Calculated properties

DFT (r2SCAN) predicts that Bi2Rh2ZrHf (space group Pm, #6) has an energy above hull of 0.0 meV/atom, a cohesive energy of 5.37 eV/atom, a density of 11.36 g/cm³ and a formation energy with spin-orbit coupling of -0.739 eV/atom.

r2SCAN + spin-orbit coupling predicts that Zn2LiCsCl6 (space group C2/c, #15) has a valence spin splitting of 0.00 meV, a valence spin splitting coefficient α of 0.00 eV Å, a conduction spin splitting of 0.00 meV and a conduction spin splitting coefficient α of 0.00 eV Å.